Simulation summary

rev-vdW-DF2 on r²SCAN+rVV10 geometries predicts that one H2 molecule in MgSiO₃ with an amorphous structure (at one cell's bottleneck, in a ring of 2 Mg, 3 Si and 5 O atoms, centred 1.98 Å from the nearest atom of the undisturbed glass, closest contact H to O 1.96 Å) (remark: not checked against measurements; a learned potential made the glass; bonds of the glass change) has an Ea for permeation (highest transition state on the easiest route through the glass vs. the free gas) of 0.95 eV and a diffusion barrier (highest point on the lowest-barrier path through the glass, relative to the lowest-energy site) of 0.97 eV.

RPBE on rescaled r²SCAN geometries gives H at a vacancy trap site in rhenium (space group P6₃/mmc) (vacancies in equilibrium, under 1 bar of H2, if no compound forms) (remark: not checked against measurements) a log₁₀ ceq (dissolved H atoms per host atom, T = 100 °C) of -43.5, a log₁₀ ceq (dissolved H atoms per host atom, T = 400 °C) of -25.6 and a log₁₀ ceq (dissolved H atoms per host atom, T = 800 °C) of -17.2.

rev-vdW-DF2 gives Ti(CH3)Cl3 adsorbed on Al-terminated γ-TiAl(110) a longest titanium-chlorine bond length in the adsorbate of 2.48 Å.

r²SCAN+rVV10 gives a substrate-free HfO₂ film with a thickness of 3 cation layers, cut parallel to the (111) plane of the polar Pca21 crystal (polar axis c, with 1 × (OH⁻ added on the positive face and H⁺ added on the negative face) per 45 Å² cell) (remark: not checked against measurements) a polar displacement in the middle of the film as a fraction of the bulk value, along the bulk displacement direction of 107 %, a magnitude of the in-plane cation off-centering relative to the anions at the slab center of 0.241 Å and a polar shift of the cation sublattice against the anion sublattice at the slab center, toward the positive face of 0.192 Å.